Computed values

| Crystal | System | Theory | Result |
|---|---|---|---|
| second transition state in the aqueous cleavage of the Ge-Ge bond of GeH(GeH3)(SiH3)-GeH3 (a cluster model of SiGe) by F⁻ | 3 further explicit waters, etchant at 1 mol/L, direct path with no adduct; at this point: Ge-O forms and H transfer | B3LYP-D4/C-PCM | Ge-Ge distance (bond to the leaving group) 4.295 Å; magnitude of the imaginary frequency 1374 cm-1; Ge-O distance (forming bond) 2.147 Å; angle between the forming bond and the bond to the leaving group 43 degrees |
| first intermediate in the aqueous cleavage of the Ge-Ge bond of Ge(GeH3)F2-GeH3 (a cluster model of germanium) by OH⁻ | 3 further explicit waters, etchant at 1 mol/L, associative path; at this point: adduct | B3LYP-D4/C-PCM | Ge-Ge distance (bond to the leaving group) 2.445 Å; Ge-O distance (new bond) 1.846 Å; angle between the new bond and the bond to the leaving group 115 degrees |